Q: What does PET-MAD-S 1.6 (machine-learned potential) give for PtCuAl6 (space group P4/mmm)?
A: The isotropic shear modulus μ (Hill approximation) is 49.53 GPa, the Young's modulus E in the Hill approximation is 130.2 GPa, the c$_{11}$ is 185.8 GPa, the c$_{12}$ is 93.17 GPa, the c$_{13}$ is 74.92 GPa and the c$_{33}$ is 192.5 GPa.

Task: estimate the PBEsol+SOC result for tetragonal ErLuV2O8 (space group I-4).
Answer: net spin moment 0.24 μB per atom

Q: What does r2SCAN+rVV10 give for D022 VNi$_3$ (-0.75% biaxial strain in the (001) plane)?
A: The density of states within about 0.2 eV of the Fermi energy is 0.625 states/eV per atom, the mean Fermi speed is 2.931 10⁵ m/s, the E(ε) − E(0) is 1.405 meV/atom and the average in-plane stress (tensile positive) is -2.558 GPa.

Q: What does HSE06+D3 give for As$_4$SeS$_3$Br$_4$ (space group Cm)?
A: The calculated band gap is 2.07 eV.

Task: estimate the DFT (PBEsol) result for tetragonal BeAg2SiS4 (space group I-4).
Answer: c$_{33}$ 93.47 GPa, c$_{44}$ 26.45 GPa, Poisson's ratio (Hill) 0.359, polycrystalline longitudinal elastic wave velocity v$_l$ 5.139 km s⁻¹, speed of sound (shear waves, polycrystal) 2.412 km s⁻¹ and Θ$_D$ (elastic) 305.4 K

Q: What does r2SCAN meta-GGA give for In$_2$GaAlP$_4$ (space group I$\bar{4}$2m)?
A: The mean atomic volume is 22.9 Å^3/atom.

Task: estimate the DFT-LDA result for In2WO6 (space group P-31m).
Answer: calculated band gap 2.59 eV

Task: estimate the HSE06+BSE result for CaTa$_2$O$_6$ (space group C2/m).
Answer: electron–hole binding energy of the lowest direct excitonic state 1.055 eV, spectral position of the lowest-energy bright exciton 5.242 eV and RI at 589 nm (incl. excitons) 2.051

Task: estimate the PET-MAD-S 1.6 (machine-learned potential) result for V$_4$MoC$_4$ (space group I4/m).
Answer: lowest q = 0 optical phonon frequency ν$_{opt}$ (minus sign if imaginary) 87.53 1/cm

Q: What does r2SCAN+D3(BJ) give for ZrPtSe$_2$Te$_2$ (space group P3m1) (+1.5% uniaxial strain along [11-20]) (remark: without LO-TO splitting)?
A: The highest-frequency Γ mode without LO–TO splitting is 240 1/cm.

Q: What does LAK give for MgHfPtZn (space group F$\bar{4}$3m) (at 10 GPa)?
A: The mean atomic volume is 16.1 Å^3/atom.

Task: estimate the SevenNet-0 (machine-learned potential) result for Mg$_3$ZnO$_2$S$_2$ (space group Pmm2).
Answer: ω$_{max}$(Γ) of the simulation cell 589.5 1/cm

Task: estimate the r2SCAN+D3(BJ)-ATM result for Sc$_2$TaNbO$_8$ (space group C2) (remark: doubtful).
Answer: orientationally averaged effective hole mass (harmonic average) 2.292 m_0

Task: estimate the HSE06 hybrid DFT result for Mo$_8$NbW (space group P$\bar{1}$).
Answer: formation enthalpy -0.05 eV/atom

Task: estimate the r2SCAN+D3(BJ) result for ThNBr (space group P4/nmm) (-1.5% biaxial strain in the (001) plane, other dimensions held).
Answer: E(ε) − E(0) 7.384 meV/atom and average in-plane stress (tensile positive) -3.832 GPa

Task: estimate the WC result for VMnIrNi (space group Pmmm) (-1% uniaxial strain along [100]) (remark: doubtful).
Answer: net spin moment 0.43 μB per atom

Task: estimate the r2SCAN meta-GGA result for BaNi$_2$Ge$_2$O$_7$ (space group I4/mmm) (remark: not the ground state).
Answer: mass density 6.610 g cm⁻³, average nearest-neighbor distance 2.006 Å, unit-cell parameter a 3.994 Å, unit-cell edge length c 16.12 Å and average nearest-neighbor distance at the 6-coordinate Ge site 1.950 Å

Q: What does PBEsol+D3 give for CaMgLaGa (space group F-43m) (remark: without LO-TO splitting)?
A: The highest-frequency Γ mode without LO–TO splitting is 221 1/cm.

Task: estimate the r2SCAN+SOC result for ZrCl3Br (space group Pmn21).
Answer: calculated minimum vertical band gap 4.270 eV

Q: What does HSE06+D3(BJ) give for monoclinic Bi4Cl4OSSe2 (space group Cm, No. 8)?
A: The formation enthalpy is -0.79 eV/atom.

Task: estimate the PET-OMAD-S (machine-learned potential) result for Au$_3$NbSeTe$_3$ (space group R3m).
Answer: c$_{44}$ 19.58 GPa, Poisson's ratio (Hill) 0.251, polycrystalline longitudinal elastic wave velocity v$_l$ 2.564 km s⁻¹, speed of sound (shear waves, polycrystal) 1.478 km s⁻¹ and Θ$_D$ (elastic) 158.2 K

Q: What does PET-OMat-S (machine-learned potential) give for ZrTi$_2$MoGe$_2$ (space group P4mm)?
A: The formation enthalpy is -0.48 eV/atom.

Task: estimate the MACE-MPA-0 (machine-learned potential) result for Ir2Ni (space group P-3m1) (+1% uniaxial strain along [11-20]).
Answer: lowest q = 0 optical phonon frequency ν$_{opt}$ (minus sign if imaginary) 88.48 1/cm

Task: estimate the PET-OMAD-S (machine-learned potential) result for MgCdSi$_2$As$_4$ (space group I$\bar{4}$).
Answer: speed of sound (shear waves, polycrystal) 2.469 km s⁻¹ and Θ$_D$ (elastic) 287.0 K

Q: What does PBEsol+DMFT give for Ti3AuN (space group Pm-3m) (+1% biaxial strain in the (001) plane)?
A: The maximum dynamically screened moment of a d shell in the paramagnetic state is 0.288 μB, the largest unscreened (instantaneous) d-shell local moment is 1.604 μB and the QP mass enhancement is 1.350.

Q: What does DFT (PBEsol) give for Sr$_2$Cu (space group I4/mmm) (on the lattice of Sr2Au)?
A: The room-temperature resistivity is 26.2 uOhm cm.

Task: estimate the PET-OMat-S (machine-learned potential) result for zinc blende BeS (space group F$\bar{4}$3m) (+1% biaxial strain in the (110) plane).
Answer: E(ε) − E(0) 1.947 meV/atom and average in-plane stress (tensile positive) 2.098 GPa

Q: What does DFT (PBEsol) give for InAl4P3As2 (space group R3m)?
A: The formation enthalpy is -0.44 eV/atom.

Task: estimate the HSE06 hybrid DFT result for ZrHf2SSe5 (space group P3m1) (-1.5% uniaxial strain along [11-20], other dimensions held).
Answer: calculated band gap 0.87 eV

Q: What does r2SCAN meta-GGA give for LiAg$_2$Al (space group Fm$\bar{3}$m)?
A: The density of states within about 0.2 eV of the Fermi energy is 0.259 states/eV per atom, the mean Fermi speed is 12.76 10⁵ m/s, the Drude plasma energy ħω_p averaged over directions is 8.556 eV and the orientation-averaged ρλ product is 8.762 10⁻¹⁶ Ω m².

Task: estimate the r2SCAN meta-GGA result for Ba$_3$Se$_2$Te (space group P$\bar{3}$m1).
Answer: effective mass of electrons 0.41 m_0

Task: estimate the DFT-LDA result for K$_2$SnH$_6$ (space group P$\bar{3}$m1) (remark: doubtful).
Answer: static relative permittivity 8.6